First-principles data

r2SCAN+SOC predicts that In5GaP5As in P3m1 ((11-20) in-plane biaxial strain of -1%) has a volume of 24.9 Å³/atom. GFN1-xTB (tight binding) predicts that L12 trinickel silicide has a volume of 12.7 Å³/atom.